First-principles data

Formula  Space group  Case  Functional  IP [eV]
tetragonal CdSb₂(110) surface  I4₁22  outermost layer a half layer of Cd, subsurface 2 Sb, from the bulk band edges  HSE06  4.6
monoclinic Y₃LaSe₆(001) surface  P2₁/m  outermost layer Se, subsurface YSe, from the bulk band edges  r²SCAN+rVV10  5.0
SrMgP3O2N5  P21/c  (10-1) surface, ending in P over 2 N, O, SrMgN, P2O, 2 N, 2 N, P2O, SrMgN, O, 2 N, P, P, 2 N, O, SrMgN and P2O, from the bulk band edges  r²SCAN  5.8
monoclinic Sn₃Ca₂O₈(100) surface  C2/m  outermost layer Ca, subsurface 4 O, from the bulk band edges  HSE06  5.3
triclinic FeAg₃F₈(010) surface  P1  outermost layer F, subsurface AgF, from the bulk band edges  HSE06  8.1
Ag2SnTeS2  Cmc21  (100) surface, ending in Ag over S, from the bulk band edges  r²SCAN+rVV10  5.3
half-Heusler BiRhZr(100) surface  -  outermost layer a half layer of Rh, subsurface ZrBi, from the bulk band edges  r²SCAN  4.2
tetragonal Mg₂B₂₄C(110) surface  P-4n2  outermost layer B, subsurface Mg, from the bulk band edges  HSE06  4.9